Simulation summary

compound	symmetry	system	theory	remark	result
Si3C	P3m1	-	DFT (PBEsol)	-	density of states within about 0.2 eV of the Fermi level 0.253 states/eV per atom; mean Fermi velocity 5.667 10⁵ m/s
Hf₂Al₃(1 0 0) surface	Fdd2	9.5 Å film	DFT-LDA	-	density of states within about 0.2 eV of the Fermi level 0.734 states/eV per atom
V2CB	P4/mmm	(110) surface, 8.4 Å film	DFT-LDA	-	density of states within about 0.2 eV of the Fermi level 0.447 states/eV per atom
Pt3TeSSe4	Cm	(010) surface, 5.7 Å film	DFT-LDA	-	density of states within about 0.2 eV of the Fermi level 0.450 states/eV per atom
Cu₃Sn	-	(0001) surface slab, about 8 Å thick	DFT (PBE)	-	density of states within about 0.2 eV of the Fermi level 0.317 states/eV per atom
Fe2Ni3	C2/m	(100) surface, 3.5 Å film	r2SCAN meta-GGA	-	density of states within about 0.2 eV of the Fermi level 0.708 states/eV per atom; spin polarisation near the Fermi level -58.35 %; largest spin moment on one atom 3.053 μB
Mn2NiAu	P4/mmm	-	DFT (PBEsol)	-	density of states within about 0.2 eV of the Fermi level 0.708 states/eV per atom; mean Fermi velocity 4.351 10⁵ m/s; spin polarisation near the Fermi level -50.10 %; largest spin moment on one atom 3.592 μB
TaVP2	Imm2	(100) surface, 8.1 Å film	vdW-DF	-	density of states within about 0.2 eV of the Fermi level 0.859 states/eV per atom
ordered NiGe₀.₅Si₀.₅(0 1 0) surface	Pmc2₁	5.6 Å film	DFT (PBEsol)	-	density of states within about 0.2 eV of the Fermi level 0.647 states/eV per atom
TiAl	P-6m2	(11-20) surface, 10.1 Å film	BLYP	-	density of states within about 0.2 eV of the Fermi level 0.894 states/eV per atom
Fe2CoNi	P4/mmm	-	DFT-LDA	-	density of states within about 0.2 eV of the Fermi level 1.599 states/eV per atom; mean Fermi velocity 2.109 10⁵ m/s; spin polarisation near the Fermi level 36.51 %; shear modulus (Hill average) 120.8 GPa; Young's modulus (Hill average) 306.7 GPa; elastic constant C11 421.6 GPa
L10 NiPd	P4/mmm	-	DFT (PBEsol)	-	density of states within about 0.2 eV of the Fermi level 1.608 states/eV per atom; mean Fermi velocity 2.915 10⁵ m/s; spin polarisation near the Fermi level -73.16 %; shear modulus (Hill average) 82.76 GPa; Young's modulus (Hill average) 219.5 GPa; elastic constant C11 322.2 GPa
Fe₃CoPtNi(0 1 0) surface	Amm2	5.6 Å film	DFT (PBE)	-	density of states within about 0.2 eV of the Fermi level 1.111 states/eV per atom; spin polarisation near the Fermi level -69.82 %; largest spin moment on one atom 3.040 μB
CrTiHfN₃(0 1 0) surface	Imm2	4.3 Å film	optB88-vdW	-	density of states within about 0.2 eV of the Fermi level 0.374 states/eV per atom; spin polarisation near the Fermi level -8.43 %; largest spin moment on one atom 2.976 μB
ZrGe₂	Cmcm	-	MS2	-	density of states within about 0.2 eV of the Fermi level 0.244 states/eV per atom
HfWO₄(0 1 0) surface	Cmmm	13.9 Å film	DFT (PBE)	-	density of states within about 0.2 eV of the Fermi level 0.723 states/eV per atom
B11 ZrAg	P4/nmm	(110) surface, 9.7 Å film	rev-vdW-DF2	-	density of states within about 0.2 eV of the Fermi level 0.818 states/eV per atom
CoNiSi₂(1 1 0) surface	Pmm2	4.4 Å film	DFT-LDA	-	density of states within about 0.2 eV of the Fermi level 0.780 states/eV per atom; largest spin moment on one atom 0.000 μB
In₂NP	P3m1	-	PBEsol+D3(BJ)	-	density of states within about 0.2 eV of the Fermi level 0.123 states/eV per atom
SrPtIn₂(0 0 1) surface	Cmcm	16.0 Å film	DFT (PBEsol)	doubtful	density of states within about 0.2 eV of the Fermi level 0.543 states/eV per atom
rock salt TiN(0 0 1) surface	Fm-3m	10.5 Å film	DFT (PBEsol)	-	density of states within about 0.2 eV of the Fermi level 0.419 states/eV per atom
ZrTiGe₂Si₂(1 0 0) surface	C2	4.4 Å film	r2SCAN meta-GGA	-	density of states within about 0.2 eV of the Fermi level 0.378 states/eV per atom
YS	-	(001) surface slab, about 11 Å thick, with Sc for the outermost Y	DFT (PBEsol)	-	density of states within about 0.2 eV of the Fermi level 0.668 states/eV per atom
romarchite (SnO)	-	-	DFT-LDA	-	density of states within about 0.2 eV of the Fermi level 0.054 states/eV per atom